Computed values

Calculations on Pna21 MgSiN2(120) on P63mc AlN(10-10), fit 2 with r2SCAN+rVV10 with HSE06 band edges yield an E_v(film) - E_v(substrate) of -0.0488 eV and an E_c(film) - E_c(substrate) of -0.105 eV.
With r2SCAN+rVV10 with HSE06 band edges, we obtain for MoSi₂N₄ monolayer/nickel ditelluride (remark: this method failed a lab check: a barrier's change between two contacts, against spectra) an E_c − E_F at the interface of 0.958 eV and an E_F − E_v at the interface of 1.42 eV.